First-principles data

* platinum dioxide (PtO2) (space group Cmce): HSE06 calculated band gap of the monolayer 3.47 eV
* In3S4 (space group R-3m): r2SCAN+rVV10 calculated band gap of the monolayer 0.00 eV